Relaxed structures from a DFT study of a Ge vacancy near the interface of SiO2 on Ge(001)

They can include metastable forms and reference structures, such as a clean host or a free molecule. Learned potentials proposed many of the starting structures, and made any amorphous part.

A periodic cell (Ge95H4O71Si30, charge +2), relaxed in r2SCAN:
200
Lattice="11.3532 0 0 0 11.3532 0 -0.0758 -0.4005 28.642" pbc="T T T"
O 8.136 7.879 0.027
O 11.344 5.684 0.367
O 5.634 11.218 0.365
Ge 9.847 10.125 0.578
Ge 6.918 6.867 0.792
Ge 10.265 4.378 0.87
Ge 6.701 1.115 1.014
Ge 3.669 3.702 1.013
Ge 4.507 10.038 1.025
Ge 2.013 1.858 1.062
Ge 1.144 6.798 1.11
Ge 11.168 8.585 2.137
Ge 8.429 5.477 2.169
Ge 8.457 11.259 2.249
Ge 0.059 2.728 2.286
Ge 5.647 8.331 2.329
Ge 5.469 2.735 2.355
Ge 2.725 5.469 2.406
Ge 2.846 11.297 2.356
Ge 9.895 1.325 3.635
Ge 9.815 7.039 3.561
Ge 1.328 9.842 3.623
Ge 7.029 4.114 3.652
Ge 4.181 6.943 3.705
Ge 7.098 9.78 3.689
Ge 4.224 1.272 3.849
Ge 1.32 4.128 3.844
Ge 8.464 2.716 5.093
Ge 5.634 5.542 5.122
Ge 11.219 5.626 5.109
Ge 2.742 8.402 5.086
Ge 8.478 8.372 5.142
Ge 11.303 11.251 5.102
Ge 2.777 2.709 5.232
Ge 5.672 11.187 5.176
Ge 7.083 1.286 6.546
Ge 9.841 4.173 6.521
Ge 1.329 6.997 6.525
Ge 7.033 6.968 6.538
Ge 4.181 9.79 6.526
Ge 9.896 9.812 6.523
Ge 1.342 1.287 6.569
Ge 4.22 4.145 6.567
Ge 11.285 2.751 7.947
Ge 5.643 2.704 7.977
Ge 2.777 5.581 7.965
Ge 8.438 5.558 7.986
Ge 5.613 8.388 7.957
Ge 11.285 8.396 7.992
Ge 2.77 11.21 7.974
Ge 8.484 11.219 7.976
Ge 4.21 1.278 9.364
Ge 9.906 1.312 9.357
Ge 1.371 4.141 9.375
Ge 7.032 4.138 9.402
Ge 4.194 7.002 9.382
Ge 9.854 6.969 9.41
Ge 1.341 9.813 9.393
Ge 7.027 9.805 9.38
Ge 11.322 -0.071 10.82
Ge 2.78 2.663 10.809
Ge 8.469 2.681 10.783
Ge 11.313 5.549 10.821
Ge 5.602 5.576 10.808
Ge 2.787 8.44 10.818
Ge 8.438 8.418 10.847
Ge 5.561 11.17 10.832
Ge 7.053 1.228 12.161
Ge 9.936 4.031 12.191
Ge 4.201 4.119 12.179
Ge 1.363 7.027 12.194
Ge 9.876 9.877 12.212
Ge 1.555 1.127 12.3
Ge 6.955 7.029 12.257
Ge 3.981 9.973 12.343
Ge 5.784 2.775 13.539
Ge 2.753 5.521 13.577
Ge 8.525 5.556 13.553
Ge 0.083 8.622 13.613
Ge 8.392 -0.147 13.716
Ge -0.034 2.53 13.72
Ge 5.407 8.403 13.771
Ge 9.97 7.07 14.758
Ge 7.238 4.111 15.013
Ge 1.157 4.293 14.991
Ge 6.907 9.784 15.133
Ge 1.631 9.952 15.12
Ge 9.855 1.164 15.203
Ge 4.009 6.872 15.181
Ge 4.508 1.748 15.336
Ge 8.62 8.393 16.247
Ge 2.684 2.935 16.253
Ge 5.456 5.155 16.285
Ge 0.305 6.245 16.275
O 4.454 3.579 16.439
Ge 2.143 7.897 16.441
Ge 8.896 3.012 16.497
Ge 5.621 -0.057 16.631
H 10.003 4.053 16.633
Ge 11.016 10.717 16.551
O 9.813 9.472 16.95
O 6.834 0.9 17.484
O 8.117 7.32 17.551
O 2.288 2.283 17.831
O 10.787 6.01 17.802
O 6.113 5.598 17.871
H 2.543 8.011 17.912
O 4.614 10.508 17.871
O 5.711 8.158 18.085
O 11.235 -0.057 18.215
O 8.446 2.74 18.195
Si 6.792 6.986 18.409
Si 7.148 1.917 18.716
O 1.195 4.451 18.774
O 5.937 2.925 19.013
Si 5.166 9.413 18.95
Si 2.209 3.259 19.134
Si 0.11 5.564 19.206
O 3.626 3.975 19.371
O 8.927 10.515 19.397
Si 10.528 10.706 19.555
O 6.375 10.019 19.805
O 0.819 6.851 19.885
O 4.031 8.882 19.944
O 11.072 9.229 19.902
O 7.182 6.95 19.994
O 7.364 1.096 20.082
Si 5.036 3.701 20.09
O 10.362 4.901 20.152
Si 7.638 10.869 20.291
O 1.793 2.385 20.418
O 5.57 5.129 20.55
O 10.842 0.389 20.753
Si 0.506 8.164 20.785
Si 6.853 5.854 21.163
O 9.517 2.623 21.251
O 8.053 4.795 21.313
O 1.86 8.873 21.323
Si 9.554 4.234 21.37
Si 3.405 8.412 21.353
O 4.866 2.884 21.474
O 3.396 6.789 21.477
O 1.731 4.555 21.81
Si 10.436 1.447 21.897
O 7.877 10.565 21.852
Si 1.649 2.91 21.953
O 11.065 7.65 22.105
O 0.352 2.193 22.548
Si 2.701 5.709 22.473
O 6.481 6.419 22.643
O 4.206 9.116 22.571
O 10.311 4.611 22.755
Si 4.226 3.281 22.917
O 2.824 2.478 22.962
O 9.709 0.64 23.097
O 3.912 4.86 23.147
Si 8.223 0.035 23.203
O 7.224 1.291 23.383
O 4.87 0.187 23.523
O 1.782 6.577 23.486
Si 0.379 7.402 23.567
Si 4.357 10.051 23.884
O 5.202 2.777 24.074
Si 5.832 1.298 24.188
Si 9.915 5.176 24.209
O 8.329 5.382 24.16
Si 7.053 6.345 24.167
O 0.635 8.853 24.221
O 10.699 6.562 24.474
O 8.002 10.389 24.451
O 7.521 7.831 24.554
O 2.909 10.225 24.567
O 5.485 9.437 24.887
Si 7.075 9.26 25.138
Si 1.645 9.526 25.266
O 10.223 4.166 25.44
O 6.118 5.748 25.377
O 6.078 1.037 25.778
O 8.278 2.476 26.05
O 2.236 8.351 26.218
O 0.808 10.591 26.171
Si 9.184 3.71 26.589
H 9.577 7.842 26.621
Si 6.857 2.08 26.735
O 7.447 9.256 26.731
Si 6.522 5.003 26.774
O 5.992 3.466 26.855
O 8.151 4.938 26.957
Si 8.621 8.485 27.544
Si 2.45 8.363 27.807
Si 0.829 10.872 27.764
O 9.911 3.23 27.949
O 1.695 0.859 28.043
O 5.923 5.798 28.072
O 7.199 1.476 28.186
H 3.946 3.665 28.224
O 3.96 8.783 28.196
O 2.053 6.921 28.388
O 10.77 -0.301 28.537
O 1.483 9.527 28.452

A periodic cell (Ge95H4O71Si30, charge +2), relaxed in r2SCAN:
200
Lattice="11.3532 0 0 0 11.3532 0 -0.0758 -0.4005 28.642" pbc="T T T"
O 0.037 5.695 0.397
O 5.67 11.22 0.416
Ge 9.85 10.134 0.594
Ge 6.948 6.889 0.8
Ge 10.307 4.387 0.885
Ge 6.729 1.128 1.056
Ge 2.052 1.861 1.098
Ge 3.699 3.717 1.055
Ge 4.535 10.044 1.065
Ge 1.177 6.806 1.167
Ge 8.478 5.512 2.187
Ge 11.193 8.604 2.17
Ge 0.097 2.744 2.321
Ge 8.489 11.277 2.287
Ge 5.505 2.756 2.398
Ge 5.684 8.339 2.364
Ge 2.89 11.312 2.41
Ge 2.76 5.479 2.46
Ge 9.86 7.057 3.612
Ge 9.935 1.342 3.673
Ge 7.075 4.146 3.68
Ge 7.137 9.797 3.731
Ge 1.358 9.858 3.667
Ge 4.224 6.957 3.75
Ge 4.268 1.297 3.908
Ge 1.358 4.138 3.895
Ge 8.51 2.747 5.133
Ge 2.788 8.426 5.131
Ge 5.681 5.565 5.172
Ge 11.271 5.648 5.165
Ge 8.521 8.398 5.194
Ge 5.729 11.209 5.232
Ge -0.011 11.278 5.152
Ge 2.815 2.729 5.295
Ge 1.373 1.313 6.635
Ge 7.147 1.314 6.606
Ge 4.276 4.166 6.623
Ge 9.889 4.194 6.571
Ge 1.392 7.018 6.587
Ge 7.078 6.996 6.59
Ge 4.226 9.818 6.573
Ge 9.946 9.841 6.583
Ge 2.829 -0.102 8.032
Ge 5.699 2.727 8.039
Ge 11.311 2.775 8.028
Ge 2.838 5.599 8.037
Ge 8.494 5.587 8.036
Ge 0.009 8.444 8.05
Ge 5.651 8.416 8.021
Ge 8.56 -0.096 8.061
Ge 4.261 1.309 9.442
Ge 1.427 4.145 9.44
Ge 9.926 7.01 9.442
Ge 7.074 9.848 9.427
Ge 9.959 1.345 9.499
Ge 7.098 4.165 9.451
Ge 4.251 7.024 9.458
Ge 1.421 9.87 9.47
Ge 5.663 -0.103 10.905
Ge 2.864 2.726 10.897
Ge 8.473 2.728 10.913
Ge 0.025 5.59 10.852
Ge 5.676 5.576 10.869
Ge 8.498 8.445 10.859
Ge 2.853 8.479 10.897
Ge 0.088 -0.03 10.959
Ge 9.998 4.109 12.237
Ge 1.418 7.062 12.247
Ge 9.878 9.94 12.242
Ge 4.289 4.149 12.278
Ge 7.09 7.002 12.269
Ge 6.971 1.373 12.366
Ge 4.26 9.867 12.377
Ge 1.622 1.279 12.48
Ge 8.534 5.522 13.591
Ge 2.887 5.637 13.618
Ge -0.02 8.539 13.6
Ge 8.465 -0.022 13.739
Ge 0.063 2.707 13.727
Ge 5.674 8.401 13.733
Ge 5.409 2.639 13.913
Ge 3.104 -0.144 14.156
Ge 7.125 4.052 14.916
Ge 9.949 7.007 14.873
Ge 1.434 4.264 15.026
Ge 9.969 1.329 15.146
Ge 7.003 9.902 15.133
Ge 4.232 7.011 15.178
Ge 1.435 9.738 15.207
Ge 3.363 3.114 16.195
Ge 5.104 -0.206 16.312
Ge 5.709 5.39 16.348
Ge 0.421 6.166 16.281
Ge 8.69 8.538 16.33
Ge 8.736 2.987 16.41
Ge 2.293 7.828 16.476
Ge 11.093 10.954 16.538
O 9.99 9.606 16.78
O 4.365 4.365 16.92
H 9.671 4.021 17.031
O 5.578 1.311 17.127
O 8.035 2.071 17.744
O 2.602 2.435 17.671
O 6.811 5.672 17.721
O 4.558 10.195 17.719
O 10.809 5.996 17.765
O 8.265 7.893 17.891
H 2.554 8.123 17.947
O 11.304 0.001 18.244
O 5.611 7.825 18.177
Si 6.564 1.828 18.345
Si 7.025 7.077 18.52
O 1.263 4.505 18.677
Si 5.129 9.204 18.878
O 5.962 3.176 18.957
Si 2.269 3.287 19.022
Si 0.113 5.529 19.181
O 8.88 10.745 19.267
Si 10.485 10.736 19.514
O 6.698 0.835 19.591
O 3.578 3.968 19.648
O 6.46 9.69 19.639
O 10.921 9.211 19.849
O 0.726 6.843 19.896
O 3.983 8.868 19.941
Si 5.095 3.842 20.124
O 10.358 4.802 20.087
O 7.396 6.992 20.106
Si 7.478 10.86 20.056
O 1.622 2.381 20.198
O 5.585 5.334 20.421
O 10.845 0.311 20.776
Si 0.401 8.184 20.753
O 9.48 2.556 21.179
Si 6.894 5.876 21.178
O 1.776 8.887 21.25
Si 9.526 4.17 21.32
O 8.021 4.73 21.293
Si 3.315 8.392 21.326
O 3.289 6.769 21.445
O 5.181 3.068 21.544
O 7.727 10.816 21.64
O 1.636 4.516 21.738
Si 1.615 2.866 21.757
Si 10.415 1.409 21.864
O 10.986 7.706 22.104
Si 2.597 5.665 22.417
O 0.361 2.153 22.463
O 2.904 2.394 22.592
O 4.11 9.081 22.559
O 10.264 4.547 22.718
O 6.469 6.365 22.671
Si 4.234 3.274 22.849
Si 8.107 0.104 23.075
O 9.624 0.649 23.054
O 3.799 4.819 23.114
O 7.141 1.357 23.397
O 1.681 6.528 23.437
O 4.858 0.118 23.556
Si 0.306 7.389 23.551
Si 4.32 9.986 23.886
O 5.018 2.711 24.127
Si 5.757 1.282 24.222
Si 9.88 5.114 24.178
O 8.287 5.286 24.164
Si 7.044 6.291 24.194
O 7.881 10.336 24.216
O 0.606 8.8 24.273
O 10.614 6.529 24.426
O 7.545 7.771 24.575
O 2.887 10.172 24.598
O 5.457 9.328 24.855
Si 7.065 9.23 25.055
Si 1.626 9.478 25.308
O 10.221 4.13 25.423
O 6.109 5.725 25.418
O 6.071 1.021 25.8
O 8.295 2.447 26.082
O 0.81 10.56 26.217
O 2.228 8.318 26.272
Si 9.2 3.692 26.598
H 9.611 7.884 26.624
O 7.518 9.35 26.627
Si 6.868 2.055 26.755
Si 6.531 4.977 26.808
O 6.004 3.441 26.873
O 8.164 4.918 26.971
Si 8.622 8.542 27.501
Si 0.853 10.863 27.806
Si 2.479 8.363 27.855
O 9.952 3.246 27.959
O 1.726 0.847 28.082
O 5.94 5.749 28.125
O 7.214 1.462 28.21
O 3.988 8.81 28.221
H 3.979 3.678 28.266
O 2.12 6.926 28.469
O 1.506 9.522 28.502
O 10.797 -0.296 28.582
O 7.988 7.539 28.585

A periodic cell (Ge95H4O71Si30, charge +3, net moment 1 μB), relaxed in r2SCAN:
200
Lattice="11.3532 0 0 0 11.3532 0 -0.0758 -0.4005 28.642" pbc="T T T"
O 8.111 7.914 0.05
O 11.342 5.678 0.374
O 5.622 11.214 0.365
Ge 9.852 10.12 0.555
Ge 6.91 6.861 0.783
Ge 10.265 4.368 0.862
Ge 6.701 1.107 0.998
Ge 3.676 3.702 1.004
Ge 4.503 10.025 1.015
Ge 2.018 1.854 1.054
Ge 1.144 6.796 1.103
Ge 11.162 8.582 2.136
Ge 8.428 5.475 2.173
Ge 8.457 11.243 2.239
Ge 0.057 2.714 2.291
Ge 5.642 8.318 2.339
Ge 5.471 2.731 2.353
Ge 2.728 5.462 2.405
Ge 2.839 11.288 2.361
Ge 9.884 1.314 3.629
Ge 7.026 4.11 3.65
Ge 9.815 7.034 3.557
Ge 1.322 9.831 3.624
Ge 4.175 6.935 3.709
Ge 7.093 9.777 3.682
Ge 4.222 1.267 3.842
Ge 1.317 4.122 3.837
Ge 8.46 2.71 5.098
Ge 5.626 5.53 5.13
Ge 11.216 5.622 5.115
Ge 2.735 8.397 5.093
Ge 8.473 8.364 5.145
Ge 11.291 11.244 5.107
Ge 2.775 2.701 5.237
Ge 5.669 11.18 5.182
Ge 9.839 4.165 6.523
Ge 1.327 6.988 6.533
Ge 7.029 6.96 6.539
Ge 4.175 9.785 6.528
Ge 9.886 9.806 6.529
Ge 1.337 1.276 6.568
Ge 7.075 1.283 6.551
Ge 4.215 4.133 6.576
Ge 11.28 2.742 7.949
Ge 5.636 2.694 7.992
Ge 2.771 5.568 7.972
Ge 8.434 5.55 7.99
Ge 5.605 8.379 7.957
Ge 11.28 8.391 7.998
Ge 2.763 11.203 7.979
Ge 8.471 11.211 7.99
Ge 4.202 1.263 9.378
Ge 9.896 1.31 9.36
Ge 1.366 4.123 9.382
Ge 7.031 4.132 9.409
Ge 4.193 6.992 9.384
Ge 9.848 6.964 9.413
Ge 1.336 9.808 9.4
Ge 7.005 9.796 9.389
Ge 11.318 -0.072 10.824
Ge 2.779 2.655 10.819
Ge 8.46 2.673 10.792
Ge 11.303 5.533 10.814
Ge 5.599 5.57 10.811
Ge 2.791 8.43 10.814
Ge 8.424 8.41 10.842
Ge 5.542 11.162 10.855
Ge 7.048 1.217 12.174
Ge 9.924 4.033 12.195
Ge 4.205 4.109 12.185
Ge 1.374 6.996 12.171
Ge 9.853 9.882 12.199
Ge 1.513 1.149 12.316
Ge 6.956 7.02 12.259
Ge 3.981 9.931 12.373
Ge 5.777 2.765 13.539
Ge 0.031 8.549 13.533
Ge 2.764 5.514 13.574
Ge 8.514 5.55 13.558
Ge 8.387 -0.151 13.716
Ge 11.309 2.561 13.735
Ge 5.437 8.394 13.79
Ge 9.94 7.065 14.778
Ge 7.228 4.104 15.008
Ge 1.178 4.301 15.004
Ge 9.821 1.208 15.195
Ge 4.046 6.848 15.175
Ge 1.453 9.789 15.153
Ge 6.911 9.799 15.156
Ge 4.519 1.761 15.357
Ge 2.686 2.932 16.273
Ge 5.476 5.146 16.299
Ge 0.298 6.246 16.273
Ge 8.63 8.428 16.264
O 4.463 3.572 16.449
Ge 8.876 3.04 16.51
Ge 2.2 7.841 16.451
Ge 5.628 -0.041 16.647
H 9.992 4.075 16.626
Ge 10.974 10.829 16.551
O 9.896 9.471 16.907
O 6.85 0.912 17.486
O 8.153 7.377 17.589
O 2.279 2.282 17.845
O 10.796 6.023 17.801
O 6.18 5.599 17.857
H 2.558 8.099 17.91
O 4.624 10.502 17.87
O 5.71 8.141 18.083
O 11.271 -0.027 18.216
O 8.443 2.76 18.206
Si 6.82 6.998 18.419
Si 7.147 1.929 18.727
O 1.181 4.448 18.78
Si 5.184 9.408 18.949
O 5.926 2.927 19.013
Si 2.205 3.264 19.147
Si 0.111 5.574 19.213
O 3.621 3.988 19.358
O 8.955 10.555 19.365
Si 10.556 10.725 19.556
O 6.417 10.01 19.77
O 0.832 6.863 19.872
O 11.084 9.24 19.887
O 7.199 6.954 20.003
O 4.054 8.889 19.952
O 7.365 1.1 20.085
Si 5.028 3.714 20.087
O 10.348 4.932 20.154
Si 7.664 10.875 20.274
O 1.802 2.392 20.434
O 5.569 5.145 20.528
O 10.87 0.397 20.759
Si 0.518 8.176 20.776
O 9.54 2.627 21.235
Si 6.853 5.851 21.162
O 8.042 4.777 21.313
O 1.871 8.887 21.309
Si 9.552 4.239 21.367
Si 3.414 8.419 21.356
O 4.857 2.905 21.473
O 3.398 6.797 21.476
O 1.737 4.564 21.816
O 7.911 10.558 21.83
Si 10.451 1.456 21.9
Si 1.657 2.92 21.97
O 11.074 7.659 22.092
Si 2.705 5.72 22.479
O 0.36 2.203 22.563
O 6.477 6.41 22.642
O 4.208 9.12 22.577
O 10.306 4.615 22.754
Si 4.232 3.297 22.924
O 2.832 2.493 22.98
O 9.716 0.647 23.092
Si 8.234 0.031 23.187
O 3.917 4.876 23.156
O 7.227 1.28 23.358
O 4.863 0.199 23.513
O 1.783 6.59 23.487
Si 0.379 7.413 23.559
Si 4.355 10.065 23.883
O 5.224 2.788 24.066
Si 5.839 1.302 24.171
Si 9.915 5.186 24.206
O 8.327 5.384 24.165
Si 7.046 6.341 24.166
O 0.631 8.865 24.211
O 8.009 10.383 24.432
O 10.694 6.575 24.463
O 7.505 7.829 24.554
O 2.908 10.237 24.568
O 5.484 9.457 24.889
Si 7.073 9.266 25.126
Si 1.642 9.533 25.257
O 10.226 4.182 25.442
O 6.113 5.74 25.376
O 6.087 1.036 25.761
O 8.281 2.482 26.042
O 2.232 8.355 26.209
O 0.802 10.592 26.17
Si 9.185 3.716 26.582
H 9.556 7.795 26.624
Si 6.861 2.076 26.722
O 7.454 9.264 26.721
Si 6.519 4.996 26.769
O 5.993 3.459 26.86
O 8.149 4.939 26.966
Si 8.612 8.475 27.532
Si 2.447 8.359 27.795
Si 0.833 10.871 27.759
O 9.91 3.226 27.944
O 1.7 0.859 28.039
O 5.918 5.793 28.069
O 7.202 1.463 28.173
H 3.954 3.662 28.214
O 3.961 8.763 28.193
O 2.041 6.919 28.377
O 1.491 9.528 28.449
O 10.78 -0.299 28.546

A periodic cell (Ge95H4O71Si30, charge +4), relaxed in r2SCAN:
200
Lattice="11.3532 0 0 0 11.3532 0 -0.0758 -0.4005 28.642" pbc="T T T"
O 0.051 5.683 0.397
O 5.668 11.218 0.415
Ge 9.857 10.135 0.545
Ge 6.937 6.887 0.777
Ge 10.306 4.384 0.859
Ge 6.74 1.123 1.035
Ge 3.715 3.725 1.026
Ge 4.533 10.036 1.032
Ge 2.06 1.865 1.065
Ge 1.186 6.806 1.148
Ge 8.476 5.516 2.194
Ge 11.184 8.605 2.157
Ge 0.095 2.728 2.317
Ge 8.5 11.256 2.272
Ge 5.507 2.758 2.39
Ge 5.681 8.329 2.374
Ge 2.877 11.311 2.41
Ge 2.773 5.472 2.452
Ge 9.863 7.058 3.598
Ge 9.928 1.332 3.662
Ge 7.073 4.144 3.673
Ge 4.217 6.955 3.75
Ge 1.357 9.844 3.656
Ge 7.135 9.796 3.713
Ge 4.27 1.291 3.888
Ge 1.357 4.133 3.872
Ge 8.508 2.739 5.128
Ge 2.784 8.423 5.134
Ge -0.011 11.276 5.144
Ge 5.681 5.562 5.17
Ge 11.268 5.645 5.162
Ge 8.521 8.396 5.194
Ge 5.728 11.205 5.231
Ge 2.814 2.732 5.291
Ge 1.375 1.306 6.626
Ge 7.145 1.311 6.603
Ge 4.278 4.164 6.62
Ge 9.887 4.186 6.562
Ge 1.391 7.011 6.586
Ge 7.078 6.993 6.589
Ge 4.226 9.812 6.572
Ge 9.948 9.841 6.578
Ge 2.83 -0.104 8.023
Ge 5.697 2.722 8.031
Ge 11.311 2.77 8.018
Ge 2.838 5.595 8.03
Ge 8.497 5.583 8.028
Ge 0.006 8.443 8.043
Ge 5.653 8.411 8.018
Ge 8.559 -0.1 8.055
Ge 4.258 1.307 9.435
Ge 1.426 4.142 9.428
Ge 7.098 4.158 9.444
Ge 9.924 7.009 9.434
Ge 7.073 9.849 9.427
Ge 9.959 1.339 9.49
Ge 4.251 7.019 9.461
Ge 1.421 9.868 9.467
Ge 0.029 5.595 10.832
Ge 5.66 -0.099 10.897
Ge 2.852 2.718 10.883
Ge 8.483 2.726 10.902
Ge 5.683 5.562 10.872
Ge 8.499 8.441 10.854
Ge 2.856 8.48 10.896
Ge 0.089 -0.028 10.954
Ge 10.005 4.115 12.214
Ge 1.419 7.059 12.234
Ge 9.879 9.94 12.232
Ge 4.266 4.149 12.265
Ge 7.082 7.003 12.267
Ge 6.962 1.393 12.354
Ge 4.249 9.88 12.375
Ge 1.62 1.278 12.476
Ge 8.556 5.522 13.583
Ge 2.875 5.636 13.627
Ge -0.017 8.545 13.602
Ge 8.456 -0.025 13.741
Ge 0.061 2.725 13.727
Ge 5.674 8.401 13.732
Ge 5.394 2.65 13.934
Ge 3.136 -0.097 14.167
Ge 7.136 4.056 14.9
Ge 9.965 7.006 14.876
Ge 1.426 4.276 15.043
Ge 9.942 1.361 15.118
Ge 7.005 9.889 15.133
Ge 4.21 7.027 15.163
Ge 1.467 9.746 15.174
Ge 3.345 3.135 16.229
Ge 0.414 6.171 16.311
Ge 8.692 8.526 16.336
Ge 5.144 -0.218 16.355
Ge 5.718 5.399 16.389
Ge 8.75 3.033 16.471
Ge 2.284 7.839 16.515
Ge 11.093 10.976 16.569
O 9.983 9.635 16.709
O 4.372 4.383 16.933
O 5.645 1.304 17.121
H 9.719 4.054 17.056
O 2.611 2.435 17.691
O 6.849 5.676 17.724
O 4.566 10.194 17.742
O 8.054 2.138 17.802
O 10.789 5.983 17.772
O 8.303 7.896 17.906
H 2.578 8.149 17.976
O 5.651 7.832 18.162
O 11.294 0.008 18.263
Si 6.576 1.839 18.38
Si 7.058 7.084 18.538
O 1.242 4.489 18.665
Si 5.143 9.19 18.897
O 5.924 3.171 18.962
Si 2.26 3.29 19.046
Si 0.1 5.514 19.194
O 8.882 10.738 19.268
Si 10.482 10.729 19.544
O 6.714 0.835 19.609
O 3.561 3.996 19.652
O 6.465 9.688 19.658
O 10.929 9.201 19.83
O 0.723 6.832 19.885
O 3.989 8.82 19.931
Si 5.077 3.862 20.135
O 10.343 4.783 20.086
O 7.421 6.992 20.117
Si 7.487 10.855 20.078
O 1.62 2.377 20.214
O 5.591 5.354 20.39
Si 0.403 8.174 20.747
O 10.844 0.296 20.803
O 9.478 2.538 21.192
Si 6.895 5.869 21.177
O 1.778 8.878 21.233
Si 9.514 4.153 21.326
O 8.008 4.709 21.285
Si 3.313 8.374 21.328
O 3.279 6.754 21.457
O 5.173 3.102 21.556
O 1.629 4.51 21.749
O 7.748 10.806 21.655
Si 1.613 2.86 21.778
Si 10.415 1.4 21.892
O 10.978 7.703 22.091
Si 2.583 5.66 22.439
O 0.361 2.147 22.483
O 4.112 9.079 22.546
O 2.908 2.39 22.603
O 10.255 4.547 22.715
O 6.457 6.353 22.664
Si 4.228 3.282 22.869
Si 8.111 0.097 23.095
O 9.628 0.642 23.083
O 3.781 4.821 23.146
O 7.141 1.35 23.401
O 1.66 6.529 23.445
O 4.855 0.116 23.548
Si 0.286 7.392 23.545
Si 4.312 9.985 23.874
O 5.023 2.71 24.135
Si 5.753 1.277 24.218
Si 9.867 5.118 24.172
O 8.272 5.272 24.164
Si 7.031 6.281 24.186
O 7.875 10.329 24.233
O 0.583 8.807 24.261
O 10.586 6.541 24.418
O 7.528 7.76 24.57
O 2.874 10.172 24.578
O 5.44 9.323 24.851
Si 7.045 9.219 25.048
Si 1.614 9.48 25.283
O 10.218 4.14 25.421
O 6.094 5.713 25.409
O 6.064 1.012 25.801
O 8.285 2.452 26.07
O 0.803 10.56 26.204
O 2.217 8.319 26.252
Si 9.19 3.696 26.582
H 9.579 7.824 26.614
O 7.491 9.322 26.63
Si 6.862 2.052 26.742
Si 6.522 4.97 26.794
O 5.996 3.435 26.887
O 8.154 4.919 26.975
Si 8.607 8.517 27.479
Si 2.481 8.364 27.827
Si 0.861 10.865 27.785
O 9.941 3.243 27.947
O 1.736 0.852 28.062
O 5.932 5.759 28.109
O 7.224 1.459 28.201
H 3.996 3.694 28.241
O 3.997 8.802 28.196
O 2.126 6.93 28.458
O 1.523 9.529 28.49
O 10.815 -0.288 28.584
O 7.992 7.57 28.635
